When sub-stoichiometric tetragonal Hf0.75Zr0.25O2 (P42/nmc) with 3.12% uncompensated vacancies on O sites (relaxed lattice parameters and positions (zero stress), one Hf24Zr8O62 SQS, no configurational averaging) is calculated with HSE06 on r2SCAN+rVV10 geometries (remark: not checked against measurements), the theoretical band gap (counting any defect levels) is 1.74 eV.
When tetragonal (P42/nmc) Hf0.5Zr0.5O2 with Ca on 3.12% of the cation sites and compensating vacancies on 1.56% of the O sites (clamped to the polar phase's (001) plane at -1% biaxial strain, in its own lowest orientation, one quasi-random Zr16Hf15CaO63 cell) is calculated with HSE06 on r2SCAN+rVV10 geometries (remark: not checked against measurements), the theoretical band gap (counting any defect levels) is 5.61 eV.
When P21/c ZrO2 with 6.25% of the cations replaced by Y and 6.25% by Ta (film constrained in plane to the (001) net of the polar phase, biaxially strained by +2%, own lowest-energy orientation, alloy modeled by one Zr28Y2Ta2O64 SQS) is calculated with HSE06 on r2SCAN+rVV10 geometries (remark: not checked against measurements), the theoretical band gap (counting any defect levels) is 5.11 eV.
When a perovskite-type SrTiO3/CaZrO3 superlattice with (111) interfaces (2 and 2 cation planes in turn, stress-free, space group R3) is calculated with HSE06 on r2SCAN+rVV10 geometries (remark: not checked against measurements), the theoretical band gap is 4.66 eV.
We ran HSE06 on r2SCAN+rVV10 geometries on Ba-doped monoclinic ZrO2 (P21/c) with Ba on 6.25% of cation sites and charge-compensating vacancies on 3.12% of O sites (film constrained in plane to the (001) net of the polar phase, biaxially strained by +2%, own lowest-energy orientation, alloy modeled by one Zr30Ba2O62 SQS) (remark: not checked against measurements) and found that its theoretical band gap (counting any defect levels) is 5.22 eV.
When polar orthorhombic (Pca21) HfO2 with C on 6.25% of the cation sites (relaxed lattice parameters and positions (zero stress), one Hf30C2O64 SQS, no configurational averaging) is calculated with HSE06 on r2SCAN+rVV10 geometries (remark: not checked against measurements), the theoretical band gap (counting any defect levels) is 5.61 eV.
When HfO2 (Pbcn, SG 60) with titanium at 6.25% of cation sites (film constrained in plane to the (111) net of the polar phase, biaxially strained by +3%, own lowest-energy orientation, alloy modeled by one Hf30Ti2O64 SQS) is calculated with LDA (remark: not checked against measurements), the theoretical band gap (counting any defect levels) is 3.52 eV.
When (Na, Ga) co-doped layered hexagonal ZnO with 25% Na and 25% Ga on the cation sites, layers held flat (relaxed lattice parameters and positions (zero stress), one Zn24Na12Ga12O48 SQS, no configurational averaging) is calculated with r2SCAN+rVV10 (remark: the same calculation in HSE06 missed its lab check), the theoretical band gap (counting any defect levels) is 0.92 eV.
We ran HSE06 on r2SCAN+rVV10 geometries on Be-doped anatase TiO2 with 1 Be on the Ti sublattice and 2 H at interstitial sites per 16 f.u. (lowest in energy of the arrangements tried, cell shape and volume relaxed, space group P1) (remark: not checked against measurements) and found that its theoretical band gap is 3.67 eV.
When a superlattice of alternating (110) layers of rock-salt MgO and CaO (sublayers of 1 and 1 cation planes, respectively, stress-free P4/mmm structure) is calculated with G0W0@PBEsol on r2SCAN+rVV10 geometries (remark: not checked against measurements), the theoretical band gap is 5.68 eV.
We ran HSE06 on r2SCAN+rVV10 geometries on polar orthorhombic (Pca21) ZrO2 with Ge on 6.25% of the cation sites (0 GPa, one Zr30Ge2O64 quasirandom supercell, spatially uniform +P to −P switching, tetragonal pathway) and found that its theoretical band gap (at the transition state) is 5.58 eV.
When GaN:La (33.3 cat%), layered hexagonal structure with the layers fixed flat (in-plane cell vectors of the wurtzite phase's (0001) plane scaled by +3% biaxial strain, one special quasi-random Ga32La16N48 cell) is calculated with GGA-PBEsol (remark: the same calculation in HSE06 missed its lab check), the theoretical band gap (counting any defect levels) is 0.98 eV.